DFT results

amorphous In-Ga-Zn-O (In:Ga:Zn = 2:1:3), O atom (of a hydroxyl; neighbours Ga at 1.98 Å (which has 4 O), Zn at 2.25 Å (5 O), In at 2.29 Å (6 O); H at 0.975 Å; 0.97 Å from the defect) at interstitial H (charge +1; as a hydroxyl; nearest metals Ga at 2.4 Å, Zn at 2.6 Å, Zn at 2.7 Å, In at 2.7 Å and Ga at 3.0 Å) by r2SCAN (remark: not checked against measurements; a learned potential made the glass; without the cell's charged background, about 0.2 eV higher per unit of positive charge; with the core hole its sign may differ) => O 1s binding energy shift without final-state effects, relative to the O average in the defect-free film 1.10 eV, defect-induced initial-state shift in the O 1s binding energy of the same atom 1.20 eV
indium zinc oxide (amorphous, 1 In per 2 Zn), O atom (neighbours Zn at 1.96 Å (which has 4 O), Zn at 1.98 Å (4 O), In at 2.14 Å (5 O), In at 2.46 Å (5 O); 3.73 Å from the defect) at an O vacancy (charge +2; the missing O was bonded to 5 Zn; nearest metals Zn at 2.0 Å, Zn at 2.1 Å, Zn at 2.1 Å, Zn at 2.5 Å and Zn at 2.5 Å) by r2SCAN (remark: not checked against measurements; a learned potential made the glass; includes a lasting rearrangement of the glass; without the cell's charged background, about 0.2 eV higher per unit of positive charge; with the core hole its sign may differ) => O 1s binding energy shift without final-state effects, relative to the O average in the defect-free film 0.01 eV, defect-induced initial-state shift in the O 1s binding energy of the same atom 0.53 eV
indium gallium oxide (amorphous, 1 In per 2 Ga), O atom (bonded to 2 In and 1 Ga; 3.82 Å from the defect) at an O vacancy holding two H (charge 0; as two H on metals; the missing O was bonded to 2 Ga; nearest metals Ga at 1.7 Å, Ga at 1.9 Å, Ga at 2.6 Å, In at 3.4 Å and In at 3.5 Å) by r2SCAN (remark: not checked against measurements; a learned potential made the glass; includes a lasting rearrangement of the glass; with the core hole its sign may differ) => O 1s binding energy shift without final-state effects, relative to the O average in the defect-free film -0.25 eV, defect-induced initial-state shift in the O 1s binding energy of the same atom -0.08 eV